Computed values

| formula | space group | system | method | ionisation energy [eV] |
|---|---|---|---|---|
| MgPbSe₂ | R3̄m | (112̄0) slab, 8.1 Å thick layer | r2SCAN | 5.32 |